Calculated properties

- S diffusion in Ir (bulk): RPBE (remark: the same calculation in r2SCAN missed its lab check) migration barrier of the S_Ir–V_Ir complex 1.83 eV